Relaxed structures from a DFT study of the etch step (*Ge)(*GeH)2Ge• + PF5(g) → (*Ge)(*GeH)2GeF + PF4(g) (the dangling bond taking F from PF5) on Ge(110), with one H on each top Ge atom

They can include metastable forms, forms that only their symmetry keeps from distorting, and reference structures, such as a clean host or a free molecule. Many lattices were held, and may come from another functional. Learned potentials proposed many of the starting structures, and made any amorphous part.

A slab (5 F, 60 Ge, 23 H and 1 P atoms, net moment 1 μB), relaxed in r2SCAN+rVV10 with the first 24 atoms held:
89
Lattice="11.9997 0 0 0 11.3135 0 0 0 27.5" pbc="T T F"
H 2 0.518 6
H 6 0.518 6
H 10 0.518 6
H 0 3.724 6
H 4 3.724 6
H 8 3.724 6
H 2 6.175 6
H 6 6.175 6
H 10 6.175 6
H 0 9.381 6
H 4 9.381 6
H 8 9.381 6
Ge 2 1.414 7.253
Ge 6 1.414 7.253
Ge 10 1.414 7.253
Ge 0 2.828 7.253
Ge 4 2.828 7.253
Ge 8 2.828 7.253
Ge 2 7.071 7.253
Ge 6 7.071 7.253
Ge 10 7.071 7.253
Ge 0 8.485 7.253
Ge 4 8.485 7.253
Ge 8 8.485 7.253
Ge 2.006 0.003 9.239
Ge 9.995 0.004 9.239
Ge 0.001 4.244 9.235
Ge 4.005 4.24 9.238
Ge 7.996 4.241 9.237
Ge 2.003 5.662 9.239
Ge 6 5.665 9.246
Ge 9.999 5.662 9.239
Ge 0.001 9.901 9.237
Ge 4.006 9.899 9.238
Ge 7.996 9.898 9.239
Ge 6.002 0.01 9.25
Ge 2.005 1.403 11.24
Ge 9.997 1.404 11.24
Ge 0.002 2.82 11.218
Ge 4.008 2.834 11.243
Ge 7.995 2.835 11.241
Ge 2.01 7.077 11.228
Ge 6.001 7.073 11.248
Ge 9.993 7.077 11.229
Ge 0.001 8.501 11.24
Ge 6.002 1.393 11.269
Ge 4.007 8.511 11.252
Ge 7.995 8.51 11.253
Ge 0.003 4.231 13.2
Ge 4.011 4.243 13.235
Ge 7.995 4.244 13.234
Ge 1.998 5.646 13.201
Ge 10.009 5.647 13.202
Ge 0 9.9 13.246
Ge 2.002 0.016 13.253
Ge 6.001 0.031 13.321
Ge 9.998 0.015 13.252
Ge 6.002 5.691 13.269
Ge 4.001 9.903 13.268
Ge 7.998 9.902 13.27
Ge 2.006 1.457 15.22
Ge 10.002 1.457 15.219
Ge 0.004 2.836 15.187
Ge 4.018 2.832 15.218
Ge 7.991 2.833 15.217
Ge 1.995 7.046 15.179
Ge 10.007 7.046 15.18
Ge 0.001 8.441 15.2
Ge 3.963 8.465 15.241
Ge 8.038 8.465 15.244
Ge 6.005 1.437 15.319
Ge 6 7.122 15.263
H 0.003 3.764 16.424
H 8.021 3.763 16.45
H 1.973 6.132 16.427
H 10.029 6.132 16.428
H 1.953 0.558 16.47
H 10.059 0.558 16.469
H 3.987 3.761 16.452
H 5.999 6.185 16.492
H 0.002 9.325 16.468
H 3.813 9.34 16.494
H 8.188 9.339 16.497
F 6.004 10.297 16.886
F 4.388 0.504 17.496
P 6.019 0.487 17.542
F 7.649 0.483 17.47
F 6.033 2.021 18.066
F 6.027 11.219 19.003

A slab (5 F, 60 Ge, 23 H and 1 P atoms, net moment 1 μB), relaxed in r2SCAN+rVV10 with the first 24 atoms held:
89
Lattice="11.9997 0 0 0 11.3135 0 0 0 27.5" pbc="T T F"
H 2 0.518 6
H 6 0.518 6
H 10 0.518 6
H 0 3.724 6
H 4 3.724 6
H 8 3.724 6
H 2 6.175 6
H 6 6.175 6
H 10 6.175 6
H 0 9.381 6
H 4 9.381 6
H 8 9.381 6
Ge 2 1.414 7.253
Ge 6 1.414 7.253
Ge 10 1.414 7.253
Ge 0 2.828 7.253
Ge 4 2.828 7.253
Ge 8 2.828 7.253
Ge 2 7.071 7.253
Ge 6 7.071 7.253
Ge 10 7.071 7.253
Ge 0 8.485 7.253
Ge 4 8.485 7.253
Ge 8 8.485 7.253
Ge 2.001 0.001 9.239
Ge 10.002 0.001 9.239
Ge -0.001 4.243 9.236
Ge 3.998 4.247 9.236
Ge 8 4.246 9.236
Ge 1.997 5.657 9.237
Ge 5.999 5.658 9.239
Ge 10.001 5.657 9.237
Ge 0.002 9.9 9.237
Ge 3.997 9.896 9.24
Ge 8.005 9.896 9.24
Ge 6.001 11.302 9.223
Ge 1.999 1.412 11.236
Ge 6 1.414 11.202
Ge 10.001 1.412 11.236
Ge 0 2.831 11.234
Ge 3.999 2.831 11.232
Ge 8.001 2.83 11.231
Ge 1.998 7.063 11.236
Ge 6 7.064 11.241
Ge 10.002 7.064 11.235
Ge 0 8.487 11.234
Ge 3.997 8.48 11.236
Ge 8.003 8.48 11.236
Ge 1.999 0.002 13.236
Ge 10.001 0.002 13.236
Ge 0 4.236 13.239
Ge 4.001 4.238 13.238
Ge 7.999 4.237 13.237
Ge 1.998 5.656 13.239
Ge 6 5.659 13.248
Ge 10.002 5.656 13.237
Ge 0 9.894 13.238
Ge 3.989 9.886 13.239
Ge 8.011 9.886 13.24
Ge 6 11.282 13.171
Ge 5.999 1.47 15.077
Ge 1.987 1.413 15.229
Ge 10.01 1.412 15.23
Ge 3.973 2.814 15.233
Ge 8.026 2.814 15.232
Ge 11.998 2.815 15.223
Ge 2.006 7.084 15.218
Ge 6 7.089 15.228
Ge 9.995 7.084 15.217
Ge 0.001 8.464 15.216
Ge 4.002 8.478 15.232
Ge 7.999 8.477 15.232
F 6 0.271 16.444
H 1.985 0.505 16.48
H 10.012 0.505 16.481
H 0 3.721 16.478
H 4.03 3.713 16.488
H 7.968 3.716 16.486
H 2 6.171 16.469
H 6 6.176 16.479
H 10.001 6.17 16.467
H 3.993 9.391 16.479
H 8.007 9.389 16.48
H 11.998 9.373 16.47
F 4.4 1.304 18.483
F 7.611 1.329 18.457
P 6.007 1.266 18.668
F 6.022 11.079 19.049
F 6.014 1.942 20.069

A slab (5 F, 60 Ge, 23 H and 1 P atoms, net moment 1 μB), relaxed in r2SCAN+rVV10 with the first 24 atoms held:
89
Lattice="11.9997 0 0 0 11.3135 0 0 0 27.5" pbc="T T F"
H 2 0.518 6
H 6 0.518 6
H 10 0.518 6
H 0 3.724 6
H 4 3.724 6
H 8 3.724 6
H 2 6.175 6
H 6 6.175 6
H 10 6.175 6
H 0 9.381 6
H 4 9.381 6
H 8 9.381 6
Ge 2 1.414 7.253
Ge 6 1.414 7.253
Ge 10 1.414 7.253
Ge 0 2.828 7.253
Ge 4 2.828 7.253
Ge 8 2.828 7.253
Ge 2 7.071 7.253
Ge 6 7.071 7.253
Ge 10 7.071 7.253
Ge 0 8.485 7.253
Ge 4 8.485 7.253
Ge 8 8.485 7.253
Ge 2.008 0.004 9.239
Ge 9.993 0.002 9.238
Ge 4.001 4.236 9.242
Ge 7.992 4.235 9.243
Ge 11.996 4.242 9.235
Ge 2 5.662 9.238
Ge 5.996 5.663 9.247
Ge 9.994 5.662 9.24
Ge 0.001 9.901 9.237
Ge 4.007 9.894 9.241
Ge 7.995 9.893 9.244
Ge 6.001 0.009 9.25
Ge 2.01 1.401 11.242
Ge 9.992 1.4 11.24
Ge 0.001 2.816 11.218
Ge 4.01 2.837 11.249
Ge 7.989 2.832 11.248
Ge 2.004 7.073 11.232
Ge 9.997 7.071 11.235
Ge 0 8.5 11.239
Ge 5.998 1.386 11.274
Ge 5.998 7.064 11.254
Ge 4.004 8.507 11.257
Ge 7.994 8.503 11.256
Ge 0 4.219 13.207
Ge 4.004 4.237 13.249
Ge 7.994 4.232 13.247
Ge 1.992 5.64 13.205
Ge 10.006 5.639 13.209
Ge 11.998 9.9 13.244
Ge 2.005 0.013 13.258
Ge 5.998 0.037 13.334
Ge 9.993 0.01 13.254
Ge 6 5.679 13.273
Ge 4.006 9.897 13.275
Ge 7.99 9.897 13.271
Ge 2.005 1.449 15.231
Ge 9.993 1.446 15.228
Ge 4.018 2.826 15.237
Ge 7.981 2.822 15.236
Ge 11.998 2.821 15.196
Ge 1.986 7.04 15.181
Ge 10.004 7.042 15.186
Ge 11.995 8.443 15.199
Ge 3.957 8.454 15.248
Ge 8.033 8.457 15.246
Ge 5.997 7.11 15.269
Ge 5.998 1.418 15.359
H 11.996 3.751 16.431
H 1.963 6.13 16.431
H 10.032 6.134 16.438
H 1.947 0.539 16.474
H 10.046 0.537 16.472
H 3.962 3.76 16.466
H 8.038 3.755 16.469
H 6 6.175 16.502
H 3.798 9.318 16.507
H 8.189 9.325 16.503
H 11.997 9.327 16.466
F 5.992 10.236 16.874
F 4.352 0.411 17.495
F 7.609 0.423 17.522
P 5.981 0.41 17.567
F 5.972 1.928 18.131
F 5.972 11.104 19.013

A slab (5 F, 60 Ge, 23 H and 1 P atoms, net moment 1 μB), relaxed in r2SCAN+rVV10 with the first 24 atoms held:
89
Lattice="11.9997 0 0 0 11.3135 0 0 0 27.5" pbc="T T F"
H 2 0.518 6
H 6 0.518 6
H 10 0.518 6
H 0 3.724 6
H 4 3.724 6
H 8 3.724 6
H 2 6.175 6
H 6 6.175 6
H 10 6.175 6
H 0 9.381 6
H 4 9.381 6
H 8 9.381 6
Ge 2 1.414 7.253
Ge 6 1.414 7.253
Ge 10 1.414 7.253
Ge 0 2.828 7.253
Ge 4 2.828 7.253
Ge 8 2.828 7.253
Ge 2 7.071 7.253
Ge 6 7.071 7.253
Ge 10 7.071 7.253
Ge 0 8.485 7.253
Ge 4 8.485 7.253
Ge 8 8.485 7.253
Ge 2 0.002 9.239
Ge 6 0 9.238
Ge 10 0.002 9.238
Ge 3.997 4.246 9.235
Ge 7.998 4.245 9.237
Ge 11.998 4.246 9.236
Ge 1.997 5.658 9.239
Ge 5.998 5.657 9.24
Ge 9.999 5.658 9.24
Ge 0 9.902 9.237
Ge 4 9.901 9.236
Ge 8 9.901 9.234
Ge 1.997 1.414 11.237
Ge 5.999 1.421 11.234
Ge 10.002 1.416 11.234
Ge 0 2.837 11.235
Ge 3.997 2.833 11.234
Ge 8.002 2.834 11.239
Ge 2 7.069 11.237
Ge 5.998 7.067 11.237
Ge 9.998 7.067 11.239
Ge -0.001 8.487 11.234
Ge 3.999 8.488 11.233
Ge 7.999 8.486 11.226
Ge 2 0.001 13.236
Ge 5.998 0.005 13.247
Ge 10 0.001 13.229
Ge -0.001 4.244 13.24
Ge 4.001 4.241 13.234
Ge 7.999 4.239 13.244
Ge 1.997 5.662 13.243
Ge 6 5.656 13.242
Ge 10.002 5.664 13.25
Ge 0 9.898 13.234
Ge 4.001 9.898 13.232
Ge 7.997 9.901 13.216
Ge 1.996 1.427 15.216
Ge 5.994 1.398 15.249
Ge 9.999 1.423 15.21
Ge 4.007 2.8 15.222
Ge 7.986 2.793 15.233
Ge 11.996 2.814 15.216
Ge 2.001 7.091 15.222
Ge 6 7.089 15.217
Ge 10.001 7.097 15.228
Ge 0.003 8.481 15.221
Ge 4.002 8.479 15.216
Ge 7.997 8.48 15.196
H 7.975 9.414 16.431
H 1.987 0.519 16.471
H 10.025 0.499 16.453
H 3.993 3.722 16.468
H 8.005 3.711 16.481
H 11.992 3.716 16.476
H 2 6.184 16.479
H 6.009 6.187 16.476
H 9.993 6.197 16.489
H 0.009 9.394 16.473
H 4.009 9.395 16.466
F 7.821 0.191 18.401
F 9.865 9.773 18.597
F 7.772 9.456 19.229
F 9.814 0.56 19.279
P 8.792 10.665 19.257
F 8.688 10.721 20.794

A slab (5 F, 60 Ge, 23 H and 1 P atoms, net moment 1 μB), relaxed in r2SCAN+rVV10 with the first 24 atoms held:
89
Lattice="11.9997 0 0 0 11.3135 0 0 0 27.5" pbc="T T F"
H 2 0.518 6
H 6 0.518 6
H 10 0.518 6
H 0 3.724 6
H 4 3.724 6
H 8 3.724 6
H 2 6.175 6
H 6 6.175 6
H 10 6.175 6
H 0 9.381 6
H 4 9.381 6
H 8 9.381 6
Ge 2 1.414 7.253
Ge 6 1.414 7.253
Ge 10 1.414 7.253
Ge 0 2.828 7.253
Ge 4 2.828 7.253
Ge 8 2.828 7.253
Ge 2 7.071 7.253
Ge 6 7.071 7.253
Ge 10 7.071 7.253
Ge 0 8.485 7.253
Ge 4 8.485 7.253
Ge 8 8.485 7.253
Ge 2.002 0.003 9.239
Ge 6.002 0 9.237
Ge 10.001 0.003 9.239
Ge 0 4.245 9.236
Ge 4 4.245 9.236
Ge 8 4.245 9.235
Ge 1.999 5.659 9.239
Ge 6 5.657 9.239
Ge 10 5.659 9.239
Ge 0.001 9.903 9.236
Ge 4.001 9.902 9.234
Ge 8.002 9.902 9.235
Ge 2 1.412 11.238
Ge 6.001 1.418 11.234
Ge 10.003 1.412 11.238
Ge 0.001 2.834 11.234
Ge 4.001 2.831 11.235
Ge 8.002 2.831 11.234
Ge 2.001 7.073 11.235
Ge 6 7.07 11.232
Ge 10 7.073 11.235
Ge 0.001 8.492 11.234
Ge 4.002 8.491 11.231
Ge 8 8.49 11.232
Ge 2.005 0.001 13.238
Ge 9.999 0 13.237
Ge 0.001 4.243 13.236
Ge 4.001 4.244 13.231
Ge 8.002 4.244 13.229
Ge 1.998 5.664 13.238
Ge 6.001 5.655 13.231
Ge 10.005 5.665 13.238
Ge 0.002 9.9 13.237
Ge 4.008 9.901 13.23
Ge 7.997 9.9 13.232
Ge 6.002 0.01 13.253
Ge 2.006 1.431 15.215
Ge 6.002 1.413 15.248
Ge 9.999 1.43 15.215
Ge 0.002 2.813 15.212
Ge 4.012 2.808 15.221
Ge 7.993 2.808 15.219
Ge 2.002 7.089 15.22
Ge 6.003 7.079 15.21
Ge 10.002 7.09 15.221
Ge 0.003 8.477 15.219
Ge 4.006 8.471 15.206
Ge 7.999 8.474 15.211
H 1.998 0.524 16.472
H 10.005 0.525 16.472
H 0.002 3.719 16.468
H 3.993 3.73 16.466
H 8.012 3.732 16.464
H 2.006 6.183 16.476
H 6 6.159 16.455
H 10.001 6.182 16.475
H 0.006 9.385 16.475
H 4.011 9.391 16.454
H 7.991 9.393 16.46
F 6.234 8.124 18.526
F 5.453 10.686 18.596
F 4.314 8.917 19.273
P 5.826 9.38 19.325
F 7.339 9.838 19.372
F 5.791 9.327 20.865

A slab (5 F, 60 Ge, 23 H and 1 P atoms, net moment 1 μB), relaxed in r2SCAN+rVV10 with the first 24 atoms held:
89
Lattice="11.9997 0 0 0 11.3135 0 0 0 27.5" pbc="T T F"
H 2 0.518 6
H 6 0.518 6
H 10 0.518 6
H 0 3.724 6
H 4 3.724 6
H 8 3.724 6
H 2 6.175 6
H 6 6.175 6
H 10 6.175 6
H 0 9.381 6
H 4 9.381 6
H 8 9.381 6
Ge 2 1.414 7.253
Ge 6 1.414 7.253
Ge 10 1.414 7.253
Ge 0 2.828 7.253
Ge 4 2.828 7.253
Ge 8 2.828 7.253
Ge 2 7.071 7.253
Ge 6 7.071 7.253
Ge 10 7.071 7.253
Ge 0 8.485 7.253
Ge 4 8.485 7.253
Ge 8 8.485 7.253
Ge 2.007 0.003 9.238
Ge 6.002 0.007 9.247
Ge 9.995 0.003 9.239
Ge 0 4.243 9.234
Ge 4.004 4.239 9.24
Ge 7.995 4.239 9.239
Ge 2.002 5.661 9.238
Ge 5.999 5.664 9.246
Ge 9.997 5.661 9.237
Ge 0.001 9.902 9.236
Ge 4.005 9.896 9.24
Ge 7.997 9.896 9.241
Ge 2.009 1.403 11.24
Ge 9.994 1.402 11.24
Ge 0.001 2.816 11.214
Ge 4.011 2.834 11.245
Ge 7.992 2.834 11.243
Ge 2.008 7.075 11.228
Ge 6.001 7.069 11.249
Ge 9.996 7.075 11.228
Ge 0.002 8.5 11.236
Ge 6.001 1.39 11.265
Ge 4.007 8.508 11.253
Ge 7.996 8.506 11.254
Ge 0.004 4.225 13.196
Ge 4.008 4.239 13.242
Ge 7.997 4.24 13.238
Ge 1.996 5.644 13.2
Ge 10.011 5.642 13.197
Ge 0.002 9.9 13.241
Ge 2.006 0.012 13.251
Ge 6.002 0.035 13.319
Ge 9.998 0.012 13.252
Ge 6.002 5.683 13.267
Ge 4.006 9.9 13.269
Ge 7.997 9.898 13.271
Ge 2.008 1.449 15.22
Ge 10.005 1.452 15.219
Ge 0.007 2.829 15.182
Ge 4.018 2.824 15.229
Ge 7.993 2.827 15.225
Ge 1.994 7.043 15.175
Ge 10.01 7.039 15.173
Ge 0.001 8.439 15.194
Ge 3.964 8.46 15.242
Ge 8.041 8.456 15.243
Ge 6.007 1.43 15.328
Ge 6.001 7.116 15.26
H 0.007 3.757 16.42
H 1.971 6.131 16.424
H 10.035 6.127 16.423
H 1.949 0.546 16.466
H 10.066 0.549 16.465
H 3.97 3.747 16.467
H 8.039 3.752 16.462
H 6 6.18 16.49
H 0 9.321 16.464
H 3.806 9.326 16.499
H 8.205 9.319 16.501
F 6.01 10.254 16.829
F 4.393 0.444 17.483
P 6.024 0.428 17.527
F 7.654 0.426 17.458
F 6.036 1.943 18.097
F 6.031 11.115 18.971
